Computed values

[r2SCAN+rVV10] clean Cu(111) surface, Cl atom (bonded to W, and to 2 Cu of the surface; one of 2 alike) of intact adsorbed WCl5, adsorbed at a surface density of 1.14 × 10¹⁴ per cm² (remark: may be in another magnetic state): length of the Cl–W bond = 2.51 Å, closest Cl–Cu contact distance to the surface = 2.44 Å, longest Cl–Cu bond length to the surface = 2.47 Å, vertical distance above the highest heavy atom of the adsorbate-free surface = 2.1 Å
[r2SCAN+rVV10] clean Pd(111) surface, Cl atom (in Cl4W; bonded to W, and to Pd of the surface; one of 3 alike) of the adsorbed product of the step WCl5 → WCl4* + Cl*, adsorbed at a surface density of 0.95 × 10¹⁴ per cm² (remark: the product may have lower forms): length of the Cl–W bond = 2.42 Å, Cl–Pd(surf) bond length = 2.57 Å, vertical distance above the highest heavy atom of the adsorbate-free surface = 2.4 Å
[r2SCAN+rVV10] bare Al(111), Cl atom (in Cl3W; bonded to W, and to Al of the surface; one of 3 alike) of the adsorbed product of the step WCl4* → WCl3* + Cl* (earlier: WCl5 dissociates at its bond to Cl), coverage 0.91 per nm² (remark: the product may have lower forms): length of the Cl–W bond = 2.61 Å, Cl–Al(surf) bond length = 2.23 Å, vertical distance above the highest heavy atom of the adsorbate-free surface = 3.3 Å